Formula  Symmetry  System  Method  Net moment [μB/atom]  experimental value
Na2CoRuO4  C2/m  +1.6% biaxial strain in the (100) plane  DFT (PBE)  0.60  -
CoFe2O4  Fd-3m  -2% biaxial strain in the (001) plane  DFT (PBEsol)  0.71  unstrained CoFe2O4 (spinel, Fd-3m): saturation moment per atom 0.529 μB
ordered CdMnSe0.5Te1.5  P3m1  +1% uniaxial deformation along [1-100]  DFT (PBE)  1.22  -
SrCo3Ru4O12  Im-3  -  PBE+U  0.05  -